DFT results

- tetragonal TiPtNiZn intermetallic (#119), (100)-oriented surface, thickness t = 5.7 Å: HSE06 work function 4.2 eV
- monoclinic Ba3Zn4Ga2 intermetallic (#12), neutral gallium-on-zinc antisite defect (next to 2 Ga and 1 Zn), 27-atom simulation cell, with respect to the elemental phases: r²SCAN+SOC (remark: doubtful: it includes the strain energy of another functional's geometry) formation energy -0.6 eV
- fluorite-type PtSn2, niobium atom occupying a tin lattice site, 1 in every 16 substituted: optB88-vdW density of states within about 0.4 eV of the Fermi level 0.435 states/eV per atom
- trigonal palladium aluminum germanide PdAl6Ge2 (#157), neutral germanium-site vacancy, supercell size: 27 atoms: PBEsol mean outward shift of the defect site's first shell of neighbours -0.209 Å, largest shift of a host atom 0.327 Å